First-principles data

With PBE+D3(BJ), we obtain for SnPtS4 (P3m1, #156) a lattice constant a of 3.607 Å, a lattice constant c of 10.92 Å, a density of 5.969 g/cm³ and a mean distance to the nearest neighbour of 2.482 Å.
With DFT (r2SCAN), we obtain for In2Ga2SeTe3 (Fmm2, #42) a lattice constant a of 7.063 Å, a lattice constant b of 11.76 Å, a lattice constant c of 11.63 Å, a density of 5.714 g/cm³, a mean distance to the nearest neighbour of 2.857 Å and a shortest distance from In to its first shell of neighbours of 2.611 Å.
Calculations on K2Sn2Se5 (C2/c) with DFT-LDA yield a lattice constant a of 11.40 Å, a lattice constant b of 7.944 Å, a lattice constant c of 11.77 Å, a density of 4.647 g/cm³, a mean distance to the nearest neighbour of 2.699 Å and a β of the conventional cell of 107.7 °.
Calculations on BaCuTiO4 (I4mm, #107) (external pressure of 8 GPa) with DFT (PBEsol) yield a lattice constant a of 3.667 Å, a lattice constant c of 12.38 Å, a density of 6.237 g/cm³, a mean distance to the nearest neighbour of 2.012 Å and a mean distance from the Ti site to its 4 nearest neighbours of 2.004 Å.
Calculations on Mn2ZnS3 (Immm, #71) (+3% axial strain in the [001] direction) with DFT (PBEsol) (remark: not the ground state) yield a lattice constant a of 3.478 Å, a lattice constant b of 4.946 Å, a lattice constant c of 10.99 Å, a density of 4.768 g/cm³, a mean distance to the nearest neighbour of 2.473 Å and a shortest distance from S to its first shell of neighbours of 2.473 Å.
Calculations on CsKF2 (P4/mmm, #123) with DFT (PBEsol) yield a lattice constant a of 4.042 Å, a lattice constant c of 5.694 Å, a density of 3.749 g/cm³ and a mean distance to the nearest neighbour of 2.847 Å.
With DFT (r2SCAN), we obtain for GeC (germanium carbide) (P3m1, #156) a lattice constant a of 3.226 Å, a lattice constant c of 13.21 Å, a density of 5.902 g/cm³, a mean distance to the nearest neighbour of 1.976 Å, a shortest distance from Ge to its first shell of neighbours of 1.976 Å and a longest distance from Ge to its first shell of neighbours of 1.986 Å.
With DFT-LDA, we obtain for Sr3Fe2O6 (I4/mmm) a lattice constant a of 3.742 Å, a lattice constant c of 19.75 Å, a density of 5.653 g/cm³ and a mean distance to the nearest neighbour of 2.052 Å.